1. amorphous HfO2 with 6.7 F per nm², Cl atom (bonded to Hf; one of 3 alike) of intact adsorbed HfCl4, coverage 0.84 per nm²: r2SCAN ΔSCF on r2SCAN+rVV10 geometries (remark: its lab check passed, but had no case like this; one small patch, and a learned potential made the glass; the surface is metastable, as it has a lower form; a bond of the surface opens) Cl 2p3/2 binding energy (referenced to the vacuum level of the adsorbate-free surface, calibrated to one measured line) 204.08 eV
2. Ag(111) (clean surface), Cl atom (bonded to 3 Ag of the surface) of the adsorbed product of the step TiCl4 → TiCl3* + Cl*, coverage = 0.87/nm2: PBEsol ΔSCF on r2SCAN+rVV10 geometries (remark: its lab check passed, but had no case like this; the product may have lower forms) binding energy of the Cl 2p3/2 photoemission line (zero at the Fermi level, calibrated using one measured line) 197.69 eV
3. bare monoclinic ZrO2(-111), Cl atom (bonded to Ta, and to Zr of the surface; one of 2 alike) of intact adsorbed TaCl5, coverage 0.75 per nm²: r2SCAN ΔSCF on r2SCAN+rVV10 geometries (remark: its lab check passed, but had no case like this) Cl 2p3/2 binding energy (referenced to the vacuum level of the adsorbate-free surface, calibrated to one measured line) 203.86 eV
4. AlN(0001) slab with three F adatoms per four first-layer Al atoms, Cl atom (bonded to Si, and to Al of the surface; Cl-Si 2.34 Å, Cl-surface Al 2.33 Å; one of 2 alike) of intact adsorbed SiCl4, coverage = 1.00/nm2: r2SCAN ΔSCF on r2SCAN+rVV10 geometries (remark: its lab check passed, but had no case like this; the slab has an unscreened polarization field; the slab's own field lowers the top's lines by roughly 0.55 eV against the substrate's; at best metastable, as a reacted form is lower; a bond of the surface opens) Cl 2p3/2 binding energy (referenced to the vacuum level of the adsorbate-free surface, calibrated to one measured line) 206.03 eV
5. Cu(111) (clean surface), Cl atom (bonded to C, and to Cu of the surface) of intact adsorbed CH3Cl, coverage = 1.14/nm2: r2SCAN ΔSCF on r2SCAN+rVV10 geometries binding energy of the Cl 2p3/2 photoemission line (zero at the Fermi level, calibrated using one measured line) 200.14 eV
6. Pt(111) (clean surface), Cl atom (bonded to Hf, and to Pt of the surface; one of 3 alike) of intact adsorbed HfCl4, coverage = 0.94/nm2: PBEsol ΔSCF on r2SCAN+rVV10 geometries (remark: its lab check passed, but had no case like this) binding energy of the Cl 2p3/2 photoemission line (zero at the Fermi level, calibrated using one measured line) 198.09 eV
7. bare Ge(100) in the p(2×2) buckled-dimer reconstruction, Cl atom (in Cl5Si2; bonded to Si; Cl-Si 2.08 Å) of reacted Si2Cl6 (split into Cl5Si2 (on Ge) and Cl (on Ge)), coverage = 0.78/nm2: PBEsol ΔSCF on r2SCAN+rVV10 geometries (remark: its lab check passed, but had no case like this; other products may be lower) Cl 2p3/2 binding energy (referenced to the vacuum level of the adsorbate-free surface, calibrated to one measured line) 204.79 eV
8. Co(0001) (clean surface), Cl atom (bonded to 3 Co of the surface; one of 2 alike) of reacted SOCl2 (split into S (on Co), O (on Co) and 2 × Cl (on Co)), coverage = 1.19/nm2: RPBE ΔSCF on r2SCAN+rVV10 geometries (remark: other products may be lower) binding energy of the Cl 2p3/2 photoemission line (zero at the Fermi level, calibrated using one measured line) 198.63 eV
9. amorphous Si3N4 with 4.3 F and 4.3 NH per nm², Cl atom (bonded to Al; one of 3 alike) of intact adsorbed AlCl3, coverage 0.86 per nm²: HSE06 ΔSCF on r2SCAN+rVV10 geometries (remark: its lab check passed, but had no case like this; one small patch, and a learned potential made the glass; the surface is metastable, as it has a lower form) Cl 2p3/2 binding energy (referenced to the vacuum level of the adsorbate-free surface, calibrated to one measured line) 203.68 eV
10. Ir(111) slab with a p(2×2) array of O adatoms in threefold fcc positions (¼ monolayer), Cl atom (in Cl4Mo; bonded to Mo, and to Ir of the surface; Cl-Mo 2.81 Å, Cl-surface Ir 2.40 Å) of reacted MoCl5 (split into Cl4Mo (on Ir and O) and Cl (on Ir)), coverage = 0.98/nm2: RPBE ΔSCF on r2SCAN+rVV10 geometries (remark: its lab check passed, but had no case like this; other products may be lower) binding energy of the Cl 2p3/2 photoemission line (zero at the Fermi level, calibrated using one measured line) 197.60 eV
11. bare GaN(10-10), Cl atom (in AlCl2; bonded to Al, and to Ga of the surface) of reacted AlCl3 (split into AlCl2 (on Ga and N) and Cl (on Ga)), coverage 1.01 per nm²: r2SCAN ΔSCF on r2SCAN+rVV10 geometries (remark: its lab check passed, but had no case like this; other products may be lower) Cl 2p3/2 binding energy (referenced to the vacuum level of the adsorbate-free surface, calibrated to one measured line) 204.61 eV